compound & symmetry & theory & remark & total magnetic moment per atom [μB per atom] \\
\hline
Cu3 Gd2 & I4/mmm & r2SCAN meta-GGA & - & 0.00 \\
LaCuAs2 & P4/nmm & DFT (PBEsol) & - & 0.00 \\
La1 Mo2 O8 Rb1 & I$\bar{4}$ & r2SCAN meta-GGA & - & 0.00 \\
Lu1 Sb1 Th1 & I4/mmm & r2SCAN+rVV10 & the magnetic order is undecided & 0.00 \\